Computed values

Crystal  Symmetry  Theory  Density of states at the Fermi level [per eV per atom]
BaTbMn₂O₆  No. 14  r2SCAN+U  0.12